[MACE-MPA-0 (machine-learned potential)] cubic Ba2LaRhO6 in Fm-3m, No. 225, (110)-oriented surface, 6.0 Å film: surface energy γ = 0.96 J/m2
[HSE] monoclinic Zr4TiC5 in C2/m, No. 12, Sc incorporated on the Zr sublattice (Sc_Zr) (site 1 of 2), 1 in 12 (remark: doubtful: it includes the strain energy of another functional's geometry): substitution energy E_sub = 1.22 eV
[SCAN+rVV10] Ta3AlC2 MAX phase, Mg incorporated on the Al sublattice (Mg_Al), 1 in 8: electronic DOS in a window of about ±0.4 eV centered on the Fermi energy = 0.235 states/eV per atom
[GGA-PBEsol] orthorhombic In2Ag2Au2BiSb in Amm2, No. 38: calculated bandgap energy = 0.00 eV
[r²SCAN] tetragonal Al2B3N5 in I-4m2, No. 119: lattice constant a = 2.744 angstrom, c-axis length = 20.08 angstrom
[r²SCAN] orthorhombic ScMoB2 in Amm2, No. 38, neutral antisite Sc on the Mo sublattice (Sc_Mo), 28-atom cell, from the pure elements: ΔE_f = 0.57 eV
[r²SCAN] tetragonal ZrTi3Mn2 in P4/mmm, No. 123: electronic DOS in a window of about ±0.4 eV centered on the Fermi energy = 1.093 states/eV per atom, G_H = 48.98 GPa, modulus of elasticity (Hill average) = 131.6 GPa, elastic modulus C11 = 274.9 GPa, elastic modulus C12 = 87.82 GPa, elastic modulus C13 = 87.40 GPa
[DFT-LDA] triclinic Al4GaN3As2 in P1, No. 1 (remark: doubtful: it includes the strain energy of another functional's geometry): ΔE_f = -0.84 eV per atom